largely disordered NiZr/Al2O3 gate stack, with 7 interfacial O atoms per nm²; r²SCAN with HSE06 band edges (remark: a learned potential made the glass; doubtful); p-type SBH: 4.882 eV
P63/mmc RhTe(10-11)/P-1 Mg2V2O7(001) contact; r²SCAN+rVV10 with HSE06 band edges (remark: this method failed a lab check: a barrier's change between two metals on one substrate); n-type SBH: 0.45 eV; p-type SBH: 3.77 eV
I4/mmm SrGa4(112)/Amm2 BaTiO3(100) contact; r²SCAN+rVV10 with HSE06 band edges (remark: this method failed a lab check: a barrier's change between two metals on one substrate); n-type SBH: 0.20 eV; p-type SBH: 3.32 eV
Fm-3m Au(100) grown on Ibam SiSe2(110); r²SCAN+rVV10 (remark: this method failed a lab check: work of separation); interfacial work of separation: 0.41 J m⁻²